Calculated properties

formula	symmetry	theory	result
WAgO₄	No. 13	DFT (r2SCAN)	field gradient Vzz (Ag) 12.9 ×10²¹ V/m²; field gradient's asymmetry (Ag) 0.15; field gradient Vzz (W) 18.5 ×10²¹ V/m²; field gradient's asymmetry (W) 0.74
Be₂SrK₂Cl₈	No. 166	DFT (r2SCAN)	field gradient Vzz (K) -1.16 ×10²¹ V/m²; field gradient's asymmetry (K) 0.00; quadrupole coupling size (K) 1.69 MHz; highest NQR line (K) 0.847 MHz; field gradient Vzz (Sr) -6.35 ×10²¹ V/m²; field gradient's asymmetry (Sr) 0.00
CaLaTiO4	Aem2	r2SCAN+U	field gradient Vzz (Ca) 3.02 ×10²¹ V/m²; field gradient's asymmetry (Ca) 0.81; quadrupole coupling size (Ca) 2.98 MHz; highest NQR line (Ca) 0.595 MHz; field gradient Vzz (La) -15.1 ×10²¹ V/m²; field gradient's asymmetry (La) 0.64
CsNpS₂O₈	No. 14	r2SCAN+U	field gradient Vzz (Cs) -1.73 ×10²¹ V/m²; field gradient's asymmetry (Cs) 0.90; quadrupole coupling size (Cs) 0.144 MHz; highest NQR line (Cs) 0.028 MHz